- Pa₂N₂Po [I4/mmm, no. 139]: r²SCAN electric field gradient Vzz at N 0.34 ×10²¹ V/m², (Vxx − Vyy)/Vzz at the N site 0.00, N quadrupolar coupling constant CQ (absolute value) 0.167 MHz, highest zero-field quadrupole resonance frequency of the N nuclei 0.125 MHz, electric field gradient Vzz at Po 0.60 ×10²¹ V/m², (Vxx − Vyy)/Vzz at the Po site 0.00